Computed values

## amorphous SiO$_2$ with 4.1 OH groups/nm², O atom (in C3H9HfNO; bonded to H and Hf) of the adsorbed product of the step (O)2Hf(NEtMe)2* + H2O → (O)2Hf(NEtMe)(OH)* + HNEtMe (earlier: Hf(NEtMe)4 binds at O-H and loses NEtMe as HNEtMe, then the grafted group loses NEtMe as HNEtMe to another O-H), surface coverage 0.69 nm⁻²
r²SCAN ΔSCF on r²SCAN+rVV10 geometries results
remark: its lab check passed, but had no case like this; one small patch, and a learned potential made the glass; the surface is metastable, as it has a lower form; the product may have lower forms
core-level O 1s binding energy (from the vacuum level of the adsorbate-free surface, calibrated to one measured line): 537.37 eV
core-level O 1s binding-energy shift (relative to the substrate's own line): -0.83 eV
initial-state part of the O 1s shift (relative to the substrate's own line): -0.85 eV
final-state (screening) part of the O 1s shift (relative to the substrate's own line): 0.02 eV

## bare α-Al2O3(0001), surface O atom (bonded to 2 Al, and to Si of the adsorbate; 0.4 Å above the adsorbate-free surface's top heavy atom) beside reacted SiMe3(OMe) (split into C3H9OSi (on Al and O) and CH3 (on Al)), coverage 0.73 per nm²
HSE06 ΔSCF on r²SCAN+rVV10 geometries results
remark: its lab check passed, but had no case like this; other products may be lower
core-level O 1s binding energy (from the vacuum level of the adsorbate-free surface, calibrated to one measured line): 536.60 eV
core-level O 1s binding-energy shift (relative to the substrate's own line): 1.36 eV

## surface-fluorinated (-111)-oriented monoclinic HfO$_2$ (fluorine areal density 18.3 nm⁻²), O atom (bonded to C, and to Hf of the surface) of intact adsorbed acetic acid, surface coverage 0.76 nm⁻²
r²SCAN ΔSCF on r²SCAN+rVV10 geometries results
remark: its lab check passed, but had no case like this; the surface is metastable, as it has a lower form; a bond of the surface opens
core-level O 1s binding energy (from the vacuum level of the adsorbate-free surface, calibrated to one measured line): 539.36 eV
core-level O 1s binding-energy shift (relative to the substrate's own line): 1.53 eV
initial-state part of the O 1s shift (relative to the substrate's own line): 0.28 eV
final-state (screening) part of the O 1s shift (relative to the substrate's own line): 1.25 eV

## amorphous InGaZnO$_4$ with 6.9 OH groups/nm², surface O atom (bonded to Zn and Ga, and to B of the adsorbate; 0.5 Å below the adsorbate-free surface's top heavy atom) beside intact adsorbed BF3, surface coverage 0.86 nm⁻²
r²SCAN ΔSCF on r²SCAN+rVV10 geometries results
remark: its lab check passed, but had no case like this; one small patch, and a learned potential made the glass; the surface is metastable, as it has a lower form; partly dissociated, with a bond stretched by over 18%; a bond of the surface opens
core-level O 1s binding energy (from the vacuum level of the adsorbate-free surface, calibrated to one measured line): 536.08 eV
core-level O 1s binding-energy shift (relative to the substrate's own line): 1.54 eV
initial-state part of the O 1s shift (relative to the substrate's own line): 0.30 eV
final-state (screening) part of the O 1s shift (relative to the substrate's own line): 1.24 eV